Computed values

At the r2SCAN level, PmAl3 in P6_3/mmc shows an energy of formation of -0.49 eV/atom.
At the r2SCAN+rVV10 level, Cs3CuSi2Te2S4 in C2/c shows an energy of formation of -0.94 eV/atom.
According to HSE06, KAgZnSiO4 in Pc has an energy of formation of -1.86 eV/atom.
According to r2SCAN, h-ScN has an energy of formation of -2.06 eV/atom. Measurements on ScN (Fm-3m) find a formation enthalpy of -75 kcal/mol (298 K).
According to r2SCAN, Y2Ti3O9 in Pnma has an energy of formation of -3.53 eV/atom.
According to r2SCAN, CrSn6Ge6Te13 in P1 has an energy of formation of -0.12 eV/atom.
At the r2SCAN+U level, V3O7 in P21/c shows an energy of formation of -2.34 eV/atom. In the lab, V3O7 (C2/c) shows a formation enthalpy of -2327.9 kJ/mol (298 K).
According to r2SCAN, W3CrNi4B4 in Pmn2_1 has an energy of formation of -0.34 eV/atom.
At the r2SCAN+rVV10 level, Li5V4O12F in P2_1/c shows an energy of formation of -2.57 eV/atom.
According to r2SCAN, PaPt5Al in P4/mmm has an energy of formation of -1.01 eV/atom.
According to r2SCAN+rVV10, Hf2ON2 in P1 has an energy of formation of -2.53 eV/atom.
According to r2SCAN+rVV10, Sc5Te4Se4 in P2/m has an energy of formation of -1.55 eV/atom.
According to r2SCAN, Ba2Cu3Ag in Imm2 has an energy of formation of -0.05 eV/atom.
At the r2SCAN+U level, AuGe7V16O48 in P1 shows an energy of formation of -2.16 eV/atom.
According to r2SCAN, Zn21S20 in Cm has an energy of formation of -0.92 eV/atom.
According to r2SCAN, GeSi3H4 in Pm has an energy of formation of 0.05 eV/atom.